LAK ΔSCF on r2SCAN geometries run on InGaZnO4 in the amorphous state, O atom (of a hydroxyl; neighbours Ga at 1.88 Å (which has 4 O), Zn at 2.27 Å (5 O); H at 0.983 Å; 0.98 Å from the defect) at interstitial H (charge -1; as a hydroxyl; nearest metals Zn at 2.2 Å, Ga at 2.4 Å, Ga at 2.6 Å, In at 2.7 Å and Ga at 3.1 Å) (remark: a learned potential made the glass; the structure isn't a minimum in HSE06; metals trap two of the electrons, and in HSE06 such forms are almost never as stable as charge +1; includes a lasting rearrangement of the glass; without the cell's charged background, about 0.2 eV higher per unit of positive charge) finished: O 1s chemical shift in binding energy, referenced to the average of all O sites in the defect-free film = 1.32 eV